DFT results

- Rb2PBr5 [I4mm]: BLYP+D3(BJ) ΘD (elastic) 160.8 K
- Zr3V3C5N [P4/mmm], on the lattice of Ti3V3C5N: mTASK density of states within about 0.4 eV of the Fermi energy 0.393 states/eV per atom
- Au2HgSiS3Se [Cm]: GGA-PBEsol V/N 22.1 Å^3/atom
- NbTiB4 [P6/mmm]: r2SCAN meta-GGA density of states within about 0.2 eV of the Fermi energy 0.236 states/eV per atom, Drude ħω_p (rms average over x, y and z) 6.826 eV, basal-plane Drude plasma energy ħω_p 6.848 eV, c-axis Drude plasma frequency 6.783 eV, directionally averaged resistivity–mean free path product 8.806 10⁻¹⁶ Ω m², basal-plane ρλ 8.760 10⁻¹⁶ Ω m²
- MgGaAlS2Te2 [P1]: WC (remark: doubtful: it includes the strain energy of another functional's geometry) formation energy per atom -0.74 eV atom⁻¹
- HfZrAs2S2 [Imm2]: v2-sregTM density of states within about 0.2 eV of the Fermi energy 0.180 states/eV per atom
- ordered Ba0.25Ca0.75S [P4/mmm], at 2 GPa: DSH calculated band-gap energy 3.87 eV
- Al3BP3Sb [Pmm2]: BEEF-vdW density of states within about 0.4 eV of the Fermi energy 0.088 states/eV per atom